{"compound": "SC16 gallium arsenide", "system": "uniaxial [001] strain of +2%", "method": "SevenNet-l3i5 (machine-learned potential)", "minimum optical phonon frequency ω_min at the Γ point (imaginary modes negative) [cm^-1]": 58.99}
{"compound": "In3Ga2AsP4", "space_group": "Imm2", "method": "PET-MAD-S 1.6 (machine-learned potential)", "minimum optical phonon frequency ω_min at the Γ point (imaginary modes negative) [cm^-1]": 48.95, "mean κ_lat (T = 300 K) [W m⁻¹ K⁻¹]": 20.40, "lattice thermal conductivity (κ_xx + κ_yy + κ_zz)/3 at 300 K with one isotope per element [W m⁻¹ K⁻¹]": 20.64}
{"compound": "NiCuTe", "space_group": "F-43m, No. 216", "system": "at 10 GPa", "method": "DFT-PBEsol", "minimum optical phonon frequency ω_min at the Γ point (imaginary modes negative) [cm^-1]": 153.3}
{"compound": "Y2Co3Al", "space_group": "R-3m, No. 166", "method": "hybrid DFT (HSE06)", "minimum optical phonon frequency ω_min at the Γ point (imaginary modes negative) [cm^-1]": 76.29}